formula; space group; case; theory; result
beta-Si3N4; P63/m; Ta on Si's site, net spin 0 μB at charge +1 and 1 μB at charge 0; HISS; "mass-weighted displacement ΔQ between the charge states (+1/0) 1.71 amu^½ Å; largest displacement of an atom between the charge states (+1/0) 0.11 Å"
baddeleyite-type hafnium dioxide; -; Hf-site Cr, total spin moment of 3 μB in the -1 charge state and 4 μB in the -2 charge state; r2SCAN; "mass-weighted displacement ΔQ between the charge states (-1/-2) 6.14 amu^½ Å; largest displacement of an atom between the charge states (-1/-2) 0.66 Å"
diamond cubic elemental silicon; Fd-3m, cubic; substitutional Te impurity, total spin moment of 1 μB in the +1 charge state and 0 μB in the 0 charge state; HSE06; "mass-weighted displacement ΔQ between the charge states (+1/0) 0.31 amu^½ Å; largest displacement of an atom between the charge states (+1/0) 0.02 Å"